Compound  Symmetry  Case  Method  Result
MgRu4Ga3  R-3m  on the lattice of MgCo4Ga3  r2SCAN  ⟨d_NN⟩ 2.453 Å; average distance from the Ru site to its first coordination shell 2.580 Å
triclinic Cd4Hf3SnO12  P-1  uniaxial strain ∥ [001]: +3%, transverse dimensions constant  r2SCAN  ⟨d_NN⟩ 2.127 Å; shortest bond length from O to its first coordination sphere 2.066 Å; distance from O to its farthest first-shell neighbor 2.422 Å
Ga4Al4TeSe7  P3m1  +1.5% biaxial strain in the (0001) plane, other dimensions held  r²SCAN+D3(BJ)  ⟨d_NN⟩ 2.479 Å; shortest bond length from Ga to its first coordination sphere 2.425 Å; distance from Ga to its farthest first-shell neighbor 2.602 Å
VTe  Cmcm  +2.4% uniaxial strain along [100], other dimensions held  PBEsol  ⟨d_NN⟩ 2.756 Å; shortest bond length from V to its first coordination sphere 2.726 Å; distance from V to its farthest first-shell neighbor 2.810 Å
GeSbGaTe4  -  freestanding sheet  r2SCAN  ⟨d_NN⟩ 2.896 Å; z_max − z_min of the atomic positions 10.44 Å; unit cell dimension a 4.175 Å; average distance from the Sb site to its 6 nearest neighbors 3.067 Å
trigonal RbLiMoO4  P31c  (0001) plane strained biaxially by +1%, remaining dimensions unchanged  HSE06  ⟨d_NN⟩ 1.953 Å; shortest bond length from Li to its first coordination sphere 1.938 Å; distance from Li to its farthest first-shell neighbor 1.957 Å
rhombohedral Mo15Sn2Se19  R-3c  (0001) plane strained biaxially by -3%, remaining dimensions unchanged  r2SCAN  ⟨d_NN⟩ 2.557 Å; shortest bond length from Se to its first coordination sphere 2.516 Å; distance from Se to its farthest first-shell neighbor 2.805 Å
orthorhombic AuAgPdSn  Ama2  with the lattice vectors of AuCuPdSn  r2SCAN  ⟨d_NN⟩ 2.788 Å; average distance from the Ag site to its 12 nearest neighbors 2.853 Å
Fe2AlB2 MAB phase  -  sheared by +3.6% between the [100] and [001] axes  PBEsol  ⟨d_NN⟩ 1.983 Å; shortest bond length from B to its first coordination sphere 1.742 Å; distance from B to its farthest first-shell neighbor 1.742 Å
monoclinic TiCr3C2N2  C2/m  with the lattice vectors of HfCr3C2N2  r2SCAN  ⟨d_NN⟩ 2.074 Å; average distance from the Ti site to its 6 nearest neighbors 2.140 Å
orthorhombic HfTi2Fe3Rh3Ga3  Imm2  with the lattice vectors of HfTi2Fe3Co3Ga3  r2SCAN  ⟨d_NN⟩ 2.494 Å; average distance from the Rh site to its 14 nearest neighbors 2.691 Å
tetragonal Nb2Ir2GaBi  I-42d  with the lattice vectors of Nb2Co2GaBi  HSE06  ⟨d_NN⟩ 2.484 Å; average distance from the Ir site to its 8 nearest neighbors 2.531 Å
orthorhombic AgMnTiS4  Imma  (001) plane strained biaxially by +3%, remaining dimensions unchanged  r2SCAN  ⟨d_NN⟩ 2.459 Å; shortest bond length from Mn to its first coordination sphere 2.443 Å; distance from Mn to its farthest first-shell neighbor 2.683 Å
tetragonal Sr4Sn3O10  I4/mmm  (100) plane strained biaxially by +2.4%, remaining dimensions unchanged  r2SCAN  ⟨d_NN⟩ 2.209 Å; shortest bond length from O to its first coordination sphere 2.035 Å; distance from O to its farthest first-shell neighbor 2.090 Å
tetragonal Ru12AlSi3  P4/mmm  with the lattice vectors of Ni12AlSi3  r2SCAN  ⟨d_NN⟩ 2.452 Å; average distance from the Ru site to its 12 nearest neighbors 2.460 Å
tetragonal TaMnCu6  P4/mmm  with the lattice vectors of TaMnNi6  PBEsol  ⟨d_NN⟩ 2.494 Å; average distance from the Cu site to its 12 nearest neighbors 2.526 Å
AgNiF4  P21/c  spins up-up-down-down  PBEsol  ⟨d_NN⟩ 1.953 Å
orthorhombic BaPbTi2O6  Pmm2  with the lattice vectors of BaPbSn2O6  r2SCAN  ⟨d_NN⟩ 2.071 Å; average distance from the Ti site to its 6 nearest neighbors 2.069 Å
orthorhombic BaSrPdAg3Ga4  I212121  uniaxial strain ∥ [001]: +4.5%, transverse dimensions constant  r2SCAN  ⟨d_NN⟩ 2.809 Å; shortest bond length from Pd to its first coordination sphere 2.597 Å; distance from Pd to its farthest first-shell neighbor 2.599 Å
AlInCr2O8  P-3m1  on the lattice of ScInCr2O8  PBEsol  ⟨d_NN⟩ 1.781 Å; average distance from the Al site to its 6 nearest neighbors 1.933 Å
hexagonal W2Zr3N5  P-6m2  with the lattice vectors of W2Mo3N5  r2SCAN  ⟨d_NN⟩ 2.144 Å; average distance from the Zr site to its 6 nearest neighbors 2.256 Å
rhombohedral BePb3Te3S  R3m  with the lattice vectors of BeHg3Te3S  r2SCAN  ⟨d_NN⟩ 2.425 Å; average distance from the Pb site to its 4 nearest neighbors 2.919 Å
tetragonal Sb4AlP5  I-4m2  with the lattice vectors of In4AlP5  r2SCAN  ⟨d_NN⟩ 2.487 Å; average distance from the Sb site to its 4 nearest neighbors 2.583 Å
Y8Fe2InGa5  I4/mmm  on the lattice of Sc8Fe2InGa5  r2SCAN  ⟨d_NN⟩ 2.841 Å; average distance from the Y site to its first coordination shell 3.032 Å